{"formula": "amorphous Ga-Zn-O with Ga:Zn = 1:5", "case": "O atom (bonded to 2 Ga and 1 Zn; 3.05 Å from the defect) at interstitial H (charge -1; as H on metal; nearest metals Zn at 1.6 Å, Zn at 1.7 Å, Zn at 2.7 Å, Zn at 2.9 Å and Zn at 3.0 Å)", "xc": "HSE06 on r2SCAN geometries", "remark": "such values missed their lab check; a learned potential made the glass; usually not the lowest form at this charge; includes a lasting rearrangement of the glass", "¹⁷O quadrupolar coupling constant C_Q [MHz]": 5.88}
{"formula": "amorphous InGaZnO_x (In/Ga/Zn molar ratio 1/4/1)", "case": "O atom (bonded to 3 Ga; 2.32 Å from the defect) at interstitial H (charge +1; as a hydroxyl; nearest metals Ga at 2.4 Å, Ga at 2.4 Å, Ga at 2.7 Å, In at 3.1 Å and Ga at 3.1 Å)", "xc": "DFT (r2SCAN)", "remark": "such values missed their lab check; a learned potential made the glass", "¹⁷O quadrupolar coupling constant C_Q [MHz]": 4.43, "η (EFG)": 0.11}
{"formula": "amorphous Ga-Zn-O with Ga:Zn = 1:1", "case": "O atom (bonded to 2 Ga and 1 Zn at 1.83 to 1.97 Å), melt-quench model no. 4, without defects", "xc": "r2SCAN with semicore states", "remark": "such values missed their lab check; a learned potential made the glass", "¹⁷O quadrupolar coupling constant C_Q [MHz]": 4.71}
{"formula": "amorphous InGaZnO_x (In/Ga/Zn molar ratio 2/3/1)", "case": "O atom (bonded to 2 Ga and 1 Zn; 3.28 Å from the defect) at an O vacancy (charge +2; the missing O was bonded to 3 In and 1 Ga; nearest metals In at 2.4 Å, In at 2.4 Å, In at 2.5 Å, Ga at 2.6 Å and Ga at 2.6 Å)", "xc": "HSE06 on r2SCAN geometries", "remark": "such values missed their lab check; a learned potential made the glass; includes a lasting rearrangement of the glass", "¹⁷O quadrupolar coupling constant C_Q [MHz]": 5.56}
{"formula": "amorphous In-Ga-O with In:Ga = 1:5", "case": "O atom (bonded to 3 Ga; 2.62 Å from the defect) at interstitial H (charge -1; as a hydroxyl; nearest metals Ga at 2.3 Å, Ga at 2.5 Å, Ga at 2.6 Å, Ga at 2.7 Å and Ga at 2.7 Å)", "xc": "LAK on r2SCAN geometries", "remark": "such values missed their lab check; a learned potential made the glass; metals trap two of the electrons, and in HSE06 such forms are almost never as stable as charge +1; includes a lasting rearrangement of the glass", "¹⁷O quadrupolar coupling constant C_Q [MHz]": 7.00}
{"formula": "amorphous Ga-Zn-O with Ga:Zn = 1:2", "case": "O atom (bonded to 1 Ga and 2 Zn; 3.13 Å from the defect) at an O vacancy (charge 0; the missing O was bonded to 1 Ga and 2 Zn; nearest metals Zn at 1.3 Å, Ga at 1.6 Å, Zn at 2.2 Å, Zn at 3.4 Å and Ga at 3.4 Å)", "xc": "HSE06 on r2SCAN geometries", "remark": "such values missed their lab check; a learned potential made the glass", "¹⁷O quadrupolar coupling constant C_Q [MHz]": 4.82}
{"formula": "amorphous InGaZnO_x (In/Ga/Zn molar ratio 10/1/1)", "case": "O atom (bonded to 2 In, 1 Ga and 1 Zn; 3.11 Å from the defect) at an O vacancy holding two H (charge 0; as two H on metals; the missing O was bonded to 3 In and 1 Ga; nearest metals Ga at 1.8 Å, In at 2.3 Å, In at 2.4 Å, In at 2.5 Å and In at 3.6 Å)", "xc": "LAK on r2SCAN geometries", "remark": "such values missed their lab check; a learned potential made the glass; includes a lasting rearrangement of the glass", "¹⁷O quadrupolar coupling constant C_Q [MHz]": -2.85}
{"formula": "amorphous Ga-Zn oxide (Ga:Zn = 2:1)", "case": "O atom (bonded to 1 Ga and 3 Zn; 3.10 Å from the defect) at an O vacancy holding two H (charge +2; as one H on metal and a hydroxyl; the missing O was bonded to 2 Ga and 1 Zn; nearest metals Ga at 1.8 Å, Ga at 1.9 Å, Zn at 3.2 Å, Ga at 3.4 Å and Ga at 3.5 Å)", "xc": "DFT (r2SCAN)", "remark": "such values missed their lab check; a learned potential made the glass", "¹⁷O quadrupolar coupling constant C_Q [MHz]": 3.48, "η (EFG)": 0.70}
{"formula": "amorphous Ga-Zn-O with Ga:Zn = 5:1", "case": "O atom (neighbours Ga at 1.80 Å (which has 3 O), Ga at 1.93 Å (4 O), Ga at 1.99 Å (5 O); 2.01 Å from the defect) at an O vacancy holding one H (charge +1; as H on metal; the missing O was bonded to 3 Ga and 1 Zn; nearest metals Ga at 1.7 Å, Ga at 2.1 Å, Ga at 2.3 Å, Zn at 2.8 Å and Ga at 3.5 Å)", "xc": "HSE06 on r2SCAN geometries", "remark": "such values missed their lab check; a learned potential made the glass", "¹⁷O quadrupolar coupling constant C_Q [MHz]": 5.55, "η (EFG)": 0.42}
{"formula": "amorphous In-Ga oxide (In:Ga = 2:1)", "case": "O atom (neighbours Ga at 1.86 Å (which has 4 O), In at 2.12 Å (6 O), In at 2.14 Å (5 O); 2.58 Å from the defect) at interstitial H (charge -1; as H on metal; nearest metals In at 1.8 Å, In at 1.8 Å, Ga at 3.0 Å, Ga at 3.1 Å and In at 3.3 Å)", "xc": "HSE06 on r2SCAN geometries", "remark": "such values missed their lab check; a learned potential made the glass; usually not the lowest form at this charge", "¹⁷O quadrupolar coupling constant C_Q [MHz]": 4.63, "η (EFG)": 0.17}
{"formula": "Ga2O3 in the amorphous phase", "case": "O atom (bonded to 3 Ga at 1.78 to 2.01 Å), melt-quench model no. 5, without defects", "xc": "r2SCAN with semicore states", "remark": "such values missed their lab check; a learned potential made the glass", "¹⁷O quadrupolar coupling constant C_Q [MHz]": -4.83}
{"formula": "amorphous In-Zn-O with In:Zn = 1:2", "case": "O atom (bonded to 2 In and 2 Zn; 3.37 Å from the defect) at interstitial H (charge +1; as a hydroxyl; nearest metals In at 2.5 Å, In at 2.5 Å, In at 2.6 Å, In at 2.7 Å and In at 3.5 Å)", "xc": "HSE06 on r2SCAN geometries", "remark": "such values missed their lab check; a learned potential made the glass; includes a lasting rearrangement of the glass; the sign means little, as η is near 1", "¹⁷O quadrupolar coupling constant C_Q [MHz]": -1.99}